Calculated properties

| Compound | Symmetry | System | lab value | Theory | Remark | Work function Φ [eV] |
|---|---|---|---|---|---|---|
| TiW4 | I4/m, tetragonal | (110) slab, 10.0 Å thick film | - | MS-PBEl | - | 4.0 |
| YPd2Zn4 | P4_2/mnm, tetragonal | (100) slab, 11.0 Å thick film | - | HISS | - | 4.1 |
| Pt2PdTe6 | - | (11-20) film, about 10 Å thick ({10-10} on the underlying hexagonal axes), with S for the outermost Te | - | hybrid DFT (HSE06) | - | 5.7 |
| PdZn5 | - | slab model of the (010) surface, around 12 angstroms thick, outermost zinc swapped out for indium | - | hybrid DFT (HSE06) | - | 3.7 |
| LaAuCu2 | R3m, rhombohedral | (11-20) slab, 8.6 Å thick film | - | hybrid DFT (HSE06) | - | 3.6 |
| ε-Fe2N-type ditungsten carbide | - | (11-20) slab, 7.8 Å thick film | W2C (phase not stated): work function = 4.58 eV (Richardson value, A = 190 A/cm2K2, thermionic emission) | DFT (PBEsol) | - | 4.0 |
| niobium tetrafluoride (NbF4) | I4/mmm, tetragonal | 2D form, 2-layer | - | optPBE-vdW | - | 5.5 |
| LuHCl | - | O substituting for H in a sheet, 1 in 8 | - | r2SCAN+rVV10 | doubtful | 3.7 |